First-principles data

With HISS, we obtain for a Ge vacancy near the interface of GeO2 on Ge(001) (7.9 Å into the Ge from interface 1, at a site bonded to 4 Ge) (remark: one site in one model; shallow levels aren't counted) a charge state of lowest formation energy with EF at the germanium valence band edge of 0.00 e and a stable charge state at the Ge CBM of -3 e. With HISS, we obtain for H interstitial near the SiO₂–Ge(001) interface (on the a-SiO₂ side, 2.4 Å from interface 2, bonds: 1 O at charge +1, 1 H at charge -1) (remark: one site in one model; shallow levels aren't counted; the defect moves or rebonds away from this site; its depth differs with its charge) a charge state of lowest formation energy with EF at the germanium valence band edge of 1 e and a stable charge state at the Ge CBM of -1 e.